Simulation summary

At the MACE-MPA-0 (machine-learned potential) level, Mo3N4V (space group P-3m1) (remark: without LO-TO splitting) shows a maximum zone-center phonon frequency (no LO-TO splitting) of 601 cm^-1.

At the MACE-MPA-0 (machine-learned potential) level, ordered CdTe0.5S0.5 (space group P4/mmm) (remark: without LO-TO splitting) shows a maximum zone-center phonon frequency (no LO-TO splitting) of 151 cm^-1.